Computed values

IGZO (InGaZnO4) [No. 160], (10-10) in-plane biaxial strain of +1% by r2SCAN -> volume per atom 11.8 Å³ per atom
Si4GeSn3 [P3m1], +0.8% biaxial strain in the (0001) plane by GFN1-xTB (tight binding) -> volume per atom 26.4 Å³ per atom
Co2Ni3Al3 [No. 38], under an applied pressure of 7.5 GPa by BEEF-vdW -> volume per atom 11.3 Å³ per atom
Pd3IrGe4 [No. 12] by MACE-MPA-0 (machine-learned potential) -> volume per atom 16.6 Å³ per atom